Calculated properties

## Sc2Cu3Al (P63/mmc), neutral aluminum antisite on the scandium site, supercell of 36 atoms
BEEF-vdW results
electronic density of states near the Fermi level (within about 0.4 eV): 0.729 states/eV per atom

## Cr3MnGa2 (P4mm), germanium substituting for gallium (next to 6 Cr, 4 Ga and 4 Mn), 1/8 substitution
r2SCAN results
electronic density of states near the Fermi level (within about 0.4 eV): 0.730 states/eV per atom

## Zr2Si (I4/mcm), Rh substituting for Zr, 1 in 16
HSE06 results
electronic density of states near the Fermi level (within about 0.4 eV): 0.446 states/eV per atom

## Sc2RuBi (P4/mmm), Mn substituting for Sc, 1 in 16
r²SCAN+rVV10 results
electronic density of states near the Fermi level (within about 0.4 eV): 0.328 states/eV per atom
electron spin polarization in an energy window around E_F: 2.65 %
total spin magnetic moment of the cell: 4.776 Bohr magnetons
highest spin magnetic moment among all atomic sites: 4.242 Bohr magnetons

## HfCrPt6 (P4/mmm), Nb substituting for Hf, 1 in 4
LDA results
electronic density of states near the Fermi level (within about 0.4 eV): 0.852 states/eV per atom
electron spin polarization in an energy window around E_F: 57.11 %
total spin magnetic moment of the cell: 11.86 Bohr magnetons
highest spin magnetic moment among all atomic sites: 2.866 Bohr magnetons

## alpha-MoB2 (P6/mmm)
HISS results
electronic density of states near the Fermi level (within about 0.4 eV): 0.381 states/eV per atom

## hexagonal WC, ruthenium substituting for tungsten, 1/18 substitution
HSE06 results
electronic density of states near the Fermi level (within about 0.4 eV): 0.084 states/eV per atom

## Sc8C3Se3O (R-3m), neutral oxygen self-interstitial, supercell of 30 atoms
PBEsol results
electronic density of states near the Fermi level (within about 0.4 eV): 0.335 states/eV per atom